[optB88-vdW//rev-vdW-DF2] reaction 1/2 [RuF5]2(g) + 5/2 HCHO(g) → Ru(s) + 5/2 CO(g) + 5 HF(g) (remark: this method missed its lab check, putting depositions too far uphill): electronic reaction energy ΔE_r = -2.13 eV, Gibbs free energy of reaction at 200 °C and 1 bar partial pressure of each gas = -5.28 eV, Gibbs free energy of reaction at 300 °C and 1 bar partial pressure of each gas = -5.90 eV, Gibbs free energy of reaction at 400 °C and 1 bar partial pressure of each gas = -6.53 eV
[r²SCAN+rVV10//rev-vdW-DF2] reaction IrCp(CO)2(g) + 25/4 O2(g) → Ir(s) + 5 CO2(g) + 2 CO(g) + 5/2 H2O(g) (remark: this method missed its lab check, putting depositions too far uphill): electronic reaction energy ΔE_r = -24.91 eV, Gibbs free energy of reaction at 200 °C and 1 bar partial pressure of each gas = -26.17 eV, Gibbs free energy of reaction at 300 °C and 1 bar partial pressure of each gas = -26.45 eV, Gibbs free energy of reaction at 400 °C and 1 bar partial pressure of each gas = -26.73 eV
[RPBE//rev-vdW-DF2] net deposition reaction MoCl4 (g) + 2 Si2H6 (g) -> MoSi2 (s) + 2 SiCl2 (g) + 6 H2 (g) (remark: this method missed its lab check, putting depositions too far uphill): electronic reaction energy ΔE_r = -1.11 eV, Gibbs free energy of reaction at 200 °C and 1 bar partial pressure of each gas = -3.94 eV, Gibbs free energy of reaction at 300 °C and 1 bar partial pressure of each gas = -4.47 eV, Gibbs free energy of reaction at 400 °C and 1 bar partial pressure of each gas = -5.00 eV
[r²SCAN+rVV10//rev-vdW-DF2] net deposition reaction Ti(CH3)Cl3 (g) + 2 SiH3CH3 (g) -> TiSi2 (s) + 3 CH4 (g) + 3 HCl (g) (remark: this method missed its lab check, putting depositions too far uphill): electronic reaction energy ΔE_r = 0.60 eV, Gibbs free energy of reaction at 200 °C and 1 bar partial pressure of each gas = -0.68 eV, Gibbs free energy of reaction at 300 °C and 1 bar partial pressure of each gas = -0.98 eV, Gibbs free energy of reaction at 400 °C and 1 bar partial pressure of each gas = -1.27 eV
[optB88-vdW//rev-vdW-DF2] reaction 4/3 RuAl(s) + RuCl4(g) → 4/3 AlCl3(s) + 7/3 Ru(s) (remark: this method missed its lab check, putting depositions too far uphill): electronic reaction energy ΔE_r = -6.16 eV, Gibbs free energy of reaction at 200 °C and 1 bar partial pressure of each gas = -4.99 eV, Gibbs free energy of reaction at 300 °C and 1 bar partial pressure of each gas = -4.76 eV, Gibbs free energy of reaction at 400 °C and 1 bar partial pressure of each gas = -4.54 eV
[RPBE//rev-vdW-DF2] reaction Rh(acac)(cod)(g) + 3/4 AlH3(N(CH3)3)(g) → Rh(s) + 3/4 AlH3(g) + CH2CO(g) + 23/4 C2H4(g) + 3/4 HCN(g) + CO(g), acac: acetylacetonate, cod: 1,5-cyclooctadiene (remark: this method missed its lab check, putting depositions too far uphill): electronic reaction energy ΔE_r = 5.80 eV, Gibbs free energy of reaction at 200 °C and 1 bar partial pressure of each gas = -1.12 eV, Gibbs free energy of reaction at 300 °C and 1 bar partial pressure of each gas = -2.40 eV, Gibbs free energy of reaction at 400 °C and 1 bar partial pressure of each gas = -3.66 eV
[r²SCAN+rVV10//rev-vdW-DF2] the reaction 2 MoO2Cl2(g) → Mo(s) + MoCl4(g) + 2 O2(g) (remark: this method missed its lab check, putting depositions too far uphill): electronic reaction energy ΔE_r = 9.74 eV, Gibbs free energy of reaction at 200 °C and 1 bar partial pressure of each gas = 9.00 eV, Gibbs free energy of reaction at 300 °C and 1 bar partial pressure of each gas = 8.86 eV, Gibbs free energy of reaction at 400 °C and 1 bar partial pressure of each gas = 8.71 eV
[r²SCAN+rVV10//rev-vdW-DF2] the reaction Ni(acac)2(g) + Si2H6(g) → NiSi2(s) + 3 C2H2(g) + 4 CO(g) + 7 H2(g), acac: acetylacetonate (remark: this method missed its lab check, putting depositions too far uphill): electronic reaction energy ΔE_r = 13.04 eV, Gibbs free energy of reaction at 200 °C and 1 bar partial pressure of each gas = 3.58 eV, Gibbs free energy of reaction at 300 °C and 1 bar partial pressure of each gas = 1.92 eV, Gibbs free energy of reaction at 400 °C and 1 bar partial pressure of each gas = 0.25 eV
[rev-vdW-DF2] the reaction 7/4 TiI4(g) + 1/2 Si2Cl6(g) + 7/2 H2(g) → TiSi(s) + 3/4 TiCl4(g) + 7 HI(g) (remark: this method missed its lab check, putting depositions too far uphill): electronic reaction energy ΔE_r = 4.87 eV, Gibbs free energy of reaction at 200 °C and 1 bar partial pressure of each gas = 3.25 eV, Gibbs free energy of reaction at 300 °C and 1 bar partial pressure of each gas = 2.96 eV, Gibbs free energy of reaction at 400 °C and 1 bar partial pressure of each gas = 2.68 eV
[RPBE//rev-vdW-DF2] reaction Cu(P(CH3)3)Cp(g) + 3 AlH3(N(CH3)3)(g) → CuAl2(s) + AlCp(g) + 3 N(CH3)3(g) + P(CH3)3(g) + 9/2 H2(g) (remark: this method missed its lab check, putting depositions too far uphill): electronic reaction energy ΔE_r = -0.73 eV, Gibbs free energy of reaction at 200 °C and 1 bar partial pressure of each gas = -4.14 eV, Gibbs free energy of reaction at 300 °C and 1 bar partial pressure of each gas = -4.79 eV, Gibbs free energy of reaction at 400 °C and 1 bar partial pressure of each gas = -5.45 eV
[optB88-vdW//rev-vdW-DF2] reaction Ru(Me-amd)2(CO)2(g) + SiCl4(g) → RuSi(s) + 2 CH3NCCH2(g) + 1/4 C2H4(g) + 3/2 HCN(g) + 2 CO(g) + 4 HCl(g) + 1/2 NH3(g), Me-amd: N,N'-dimethylacetamidinate (remark: this method missed its lab check, putting depositions too far uphill): electronic reaction energy ΔE_r = 9.97 eV, Gibbs free energy of reaction at 200 °C and 1 bar partial pressure of each gas = 3.18 eV, Gibbs free energy of reaction at 300 °C and 1 bar partial pressure of each gas = 1.95 eV, Gibbs free energy of reaction at 400 °C and 1 bar partial pressure of each gas = 0.72 eV
[optB88-vdW//rev-vdW-DF2] reaction 2 Co(acac)2(g) + 1/2 Si2Cl6(g) + 31/2 H2(g) → Co2Si(s) + 10 C2H4(g) + 3 HCl(g) + 8 H2O(g), acac: acetylacetonate (remark: this method missed its lab check, putting depositions too far uphill): electronic reaction energy ΔE_r = 2.39 eV, Gibbs free energy of reaction at 200 °C and 1 bar partial pressure of each gas = -0.12 eV, Gibbs free energy of reaction at 300 °C and 1 bar partial pressure of each gas = -0.99 eV, Gibbs free energy of reaction at 400 °C and 1 bar partial pressure of each gas = -1.79 eV
[rev-vdW-DF2] the reaction 49/6 NiAl(s) + Ni(tmeda)Cl2(g) → 11/6 Ni5Al3(s) + 2/3 AlCl3(s) + 2 AlN(s) + 2 C(s) + 4 CH4(g), tmeda: tetramethylethylenediamine (remark: this method missed its lab check, putting depositions too far uphill): electronic reaction energy ΔE_r = -8.10 eV, Gibbs free energy of reaction at 200 °C and 1 bar partial pressure of each gas = -10.18 eV, Gibbs free energy of reaction at 300 °C and 1 bar partial pressure of each gas = -10.52 eV, Gibbs free energy of reaction at 400 °C and 1 bar partial pressure of each gas = -10.87 eV
[optB88-vdW//rev-vdW-DF2] reaction 2/3 Ru3(CO)12(g) + Si3H8(g) → Ru2Si3(s) + 8 CO(g) + 4 H2(g) (remark: this method missed its lab check, putting depositions too far uphill): electronic reaction energy ΔE_r = 3.04 eV, Gibbs free energy of reaction at 200 °C and 1 bar partial pressure of each gas = -3.98 eV, Gibbs free energy of reaction at 300 °C and 1 bar partial pressure of each gas = -5.30 eV, Gibbs free energy of reaction at 400 °C and 1 bar partial pressure of each gas = -6.62 eV
[RPBE//rev-vdW-DF2] reaction Ir(EtCp)(cod)(g) + Al(C2H5)3(g) → IrAl(s) + cyclo[C(CCH2)CHCHCHCH](g) + 7 C2H4(g) + H2(g), cod: 1,5-cyclooctadiene (remark: this method missed its lab check, putting depositions too far uphill): electronic reaction energy ΔE_r = 3.34 eV, Gibbs free energy of reaction at 200 °C and 1 bar partial pressure of each gas = -2.69 eV, Gibbs free energy of reaction at 300 °C and 1 bar partial pressure of each gas = -3.80 eV, Gibbs free energy of reaction at 400 °C and 1 bar partial pressure of each gas = -4.90 eV
[RPBE//rev-vdW-DF2] reaction IrH(PF3)4(g) + SiHCl3(g) + 1/2 H2(g) → IrSi(s) + 4 PF3(g) + 3 HCl(g) (remark: this method missed its lab check, putting depositions too far uphill): electronic reaction energy ΔE_r = 2.53 eV, Gibbs free energy of reaction at 200 °C and 1 bar partial pressure of each gas = -1.03 eV, Gibbs free energy of reaction at 300 °C and 1 bar partial pressure of each gas = -1.71 eV, Gibbs free energy of reaction at 400 °C and 1 bar partial pressure of each gas = -2.38 eV
[optB88-vdW//rev-vdW-DF2] reaction Co(iPr-dad)2(g) + 1/3 Si3H8(g) → CoSi(s) + 2 CH3CH(CH3)NCCHNC(CH3)CH3(g) + 10/3 H2(g), iPr-dad: 1,4-diisopropyl-1,4-diazabutadiene (remark: this method missed its lab check, putting depositions too far uphill): electronic reaction energy ΔE_r = 2.60 eV, Gibbs free energy of reaction at 200 °C and 1 bar partial pressure of each gas = -0.85 eV, Gibbs free energy of reaction at 300 °C and 1 bar partial pressure of each gas = -1.45 eV, Gibbs free energy of reaction at 400 °C and 1 bar partial pressure of each gas = -2.05 eV
[optB88-vdW//rev-vdW-DF2] reaction Ti(CH3)Cl3(g) + 2 [AlI3]2(g) + 13/2 H2(g) → TiAl(s) + 3 AlCl(g) + CH4(g) + 12 HI(g) (remark: this method missed its lab check, putting depositions too far uphill): electronic reaction energy ΔE_r = 16.82 eV, Gibbs free energy of reaction at 200 °C and 1 bar partial pressure of each gas = 11.76 eV, Gibbs free energy of reaction at 300 °C and 1 bar partial pressure of each gas = 10.79 eV, Gibbs free energy of reaction at 400 °C and 1 bar partial pressure of each gas = 9.85 eV
[RPBE//rev-vdW-DF2] reaction 2 PtF6(g) + SiH2I2(g) → Pt2Si(s) + 6 F2(g) + H2(g) + I2(g) (remark: this method missed its lab check, putting depositions too far uphill): electronic reaction energy ΔE_r = 14.39 eV, Gibbs free energy of reaction at 200 °C and 1 bar partial pressure of each gas = 11.12 eV, Gibbs free energy of reaction at 300 °C and 1 bar partial pressure of each gas = 10.49 eV, Gibbs free energy of reaction at 400 °C and 1 bar partial pressure of each gas = 9.86 eV
[optB88-vdW//rev-vdW-DF2] reaction Ni(dmap)2(g) + SiHCl3(g) + H2(g) → NiSi(s) + CH3N(CH3)CH2C(CH3)O(g) + CH3CHCH2(g) + CH3NCH2(g) + 3 HCl(g) + H2O(g), dmap: 1-dimethylamino-2-propoxide (remark: this method missed its lab check, putting depositions too far uphill): electronic reaction energy ΔE_r = 3.10 eV, Gibbs free energy of reaction at 200 °C and 1 bar partial pressure of each gas = -0.72 eV, Gibbs free energy of reaction at 300 °C and 1 bar partial pressure of each gas = -1.45 eV, Gibbs free energy of reaction at 400 °C and 1 bar partial pressure of each gas = -2.17 eV
[optB88-vdW//rev-vdW-DF2] reaction ScCp3(g) + 3 Al(C2H5)3(g) → Al3Sc(s) + 3 CpH(g) + 9 C2H4(g) + 3 H2(g) (remark: this method missed its lab check, putting depositions too far uphill): electronic reaction energy ΔE_r = 9.72 eV, Gibbs free energy of reaction at 200 °C and 1 bar partial pressure of each gas = 1.59 eV, Gibbs free energy of reaction at 300 °C and 1 bar partial pressure of each gas = 0.13 eV, Gibbs free energy of reaction at 400 °C and 1 bar partial pressure of each gas = -1.31 eV
[optB88-vdW//rev-vdW-DF2] reaction 3 Ir(EtCp)(cod)(g) + 5 SiH4(g) → Ir3Si5(s) + 3 cyclo[C(CHCH3)CHCHCHCH](g) + 3 CHCCCH(g) + 6 C2H2(g) + 41/2 H2(g), cod: 1,5-cyclooctadiene (remark: this method missed its lab check, putting depositions too far uphill): electronic reaction energy ΔE_r = 26.07 eV, Gibbs free energy of reaction at 200 °C and 1 bar partial pressure of each gas = 5.30 eV, Gibbs free energy of reaction at 300 °C and 1 bar partial pressure of each gas = 1.70 eV, Gibbs free energy of reaction at 400 °C and 1 bar partial pressure of each gas = -1.96 eV
[optB88-vdW//rev-vdW-DF2] the reaction 29/4 NiSi2(s) + NiCp(NO)(g) → 1/4 Si3N4(s) + 33/4 NiSi(s) + 1/2 SiO2(s) + 5 SiC(s) + 5/2 H2(g) (remark: this method missed its lab check, putting depositions too far uphill): electronic reaction energy ΔE_r = -11.86 eV, Gibbs free energy of reaction at 200 °C and 1 bar partial pressure of each gas = -12.43 eV, Gibbs free energy of reaction at 300 °C and 1 bar partial pressure of each gas = -12.44 eV, Gibbs free energy of reaction at 400 °C and 1 bar partial pressure of each gas = -12.45 eV
[r²SCAN+rVV10//rev-vdW-DF2] reaction Ta(CH3O)5(g) + 2 SiH3CH3(g) → TaSi2(s) + 5 CO(g) + 19/2 H2(g) + 2 CH4(g) (remark: this method missed its lab check, putting depositions too far uphill): electronic reaction energy ΔE_r = 10.62 eV, Gibbs free energy of reaction at 200 °C and 1 bar partial pressure of each gas = 0.77 eV, Gibbs free energy of reaction at 300 °C and 1 bar partial pressure of each gas = -0.90 eV, Gibbs free energy of reaction at 400 °C and 1 bar partial pressure of each gas = -2.58 eV
[r²SCAN+rVV10//rev-vdW-DF2] the reaction 3 Al(CH3)3(g) + NiCl2(g) → NiAl(s) + 2 Al(CH3)2Cl(g) + 5 CH3(g) (remark: this method missed its lab check, putting depositions too far uphill): electronic reaction energy ΔE_r = 3.23 eV, Gibbs free energy of reaction at 200 °C and 1 bar partial pressure of each gas = 1.04 eV, Gibbs free energy of reaction at 300 °C and 1 bar partial pressure of each gas = 0.66 eV, Gibbs free energy of reaction at 400 °C and 1 bar partial pressure of each gas = 0.29 eV
[RPBE//rev-vdW-DF2] the reaction Ti(N(CH3)2)2Cl2(g) + 7 AlH3(N(CH3)3)(g) → Al3Ti(s) + 2 AlH2(N(CH3)2)(g) + 2 AlH2Cl(g) + 7 N(CH3)3(g) + 13/2 H2(g) (remark: this method missed its lab check, putting depositions too far uphill): electronic reaction energy ΔE_r = 1.08 eV, Gibbs free energy of reaction at 200 °C and 1 bar partial pressure of each gas = -5.25 eV, Gibbs free energy of reaction at 300 °C and 1 bar partial pressure of each gas = -6.44 eV, Gibbs free energy of reaction at 400 °C and 1 bar partial pressure of each gas = -7.64 eV
[r²SCAN+rVV10//rev-vdW-DF2] the reaction W((CH3)3CN)2(N(CH3)2)2(g) + 2/3 Si3H8(g) → WSi2(s) + 2 CH3C(CH2)CH3(g) + 2 CH3NCH2(g) + 5/3 H2(g) + 2 NH3(g) (remark: this method missed its lab check, putting depositions too far uphill): electronic reaction energy ΔE_r = 1.30 eV, Gibbs free energy of reaction at 200 °C and 1 bar partial pressure of each gas = -2.96 eV, Gibbs free energy of reaction at 300 °C and 1 bar partial pressure of each gas = -3.79 eV, Gibbs free energy of reaction at 400 °C and 1 bar partial pressure of each gas = -4.62 eV
[r²SCAN+rVV10//rev-vdW-DF2] reaction NbF5(g) + 2 SiCl4(g) + 13/2 H2(g) → NbSi2(s) + 8 HCl(g) + 5 HF(g) (remark: this method missed its lab check, putting depositions too far uphill): electronic reaction energy ΔE_r = 9.59 eV, Gibbs free energy of reaction at 200 °C and 1 bar partial pressure of each gas = 7.28 eV, Gibbs free energy of reaction at 300 °C and 1 bar partial pressure of each gas = 6.73 eV, Gibbs free energy of reaction at 400 °C and 1 bar partial pressure of each gas = 6.19 eV
[rev-vdW-DF2] reaction Co(CH2CHCH2)(CO)3(g) + 2 SiH4(g) → CoSi2(s) + CH3CHCH2(g) + 3 CO(g) + 7/2 H2(g) (remark: this method missed its lab check, putting depositions too far uphill): electronic reaction energy ΔE_r = 0.24 eV, Gibbs free energy of reaction at 200 °C and 1 bar partial pressure of each gas = -2.68 eV, Gibbs free energy of reaction at 300 °C and 1 bar partial pressure of each gas = -3.24 eV, Gibbs free energy of reaction at 400 °C and 1 bar partial pressure of each gas = -3.81 eV
[rev-vdW-DF2] reaction Rh(acac)3(g) + AlH3(N(CH3)3)(g) → RhAl(s) + N(CH3)3(g) + 3 CH2CCHCCH(g) + 6 H2O(g), acac: acetylacetonate (remark: this method missed its lab check, putting depositions too far uphill): electronic reaction energy ΔE_r = 9.26 eV, Gibbs free energy of reaction at 200 °C and 1 bar partial pressure of each gas = 2.25 eV, Gibbs free energy of reaction at 300 °C and 1 bar partial pressure of each gas = 0.88 eV, Gibbs free energy of reaction at 400 °C and 1 bar partial pressure of each gas = -0.47 eV
[r²SCAN+rVV10//rev-vdW-DF2] reaction Ir(EtCp)(cod)(g) → Ir(s) + 39/4 C(s) + 21/4 CH4(g), cod: 1,5-cyclooctadiene (remark: this method missed its lab check, putting depositions too far uphill): electronic reaction energy ΔE_r = -5.97 eV, Gibbs free energy of reaction at 200 °C and 1 bar partial pressure of each gas = -9.03 eV, Gibbs free energy of reaction at 300 °C and 1 bar partial pressure of each gas = -9.59 eV, Gibbs free energy of reaction at 400 °C and 1 bar partial pressure of each gas = -10.14 eV
[optB88-vdW//rev-vdW-DF2] reaction Cu(dmap)2(g) → Cu(s) + 2 CH3N(CH3)CH2C(CH3)O(g) + H2(g), dmap: 1-dimethylamino-2-propoxide (remark: this method missed its lab check, putting depositions too far uphill): electronic reaction energy ΔE_r = 0.39 eV, Gibbs free energy of reaction at 200 °C and 1 bar partial pressure of each gas = -1.70 eV, Gibbs free energy of reaction at 300 °C and 1 bar partial pressure of each gas = -2.07 eV, Gibbs free energy of reaction at 400 °C and 1 bar partial pressure of each gas = -2.44 eV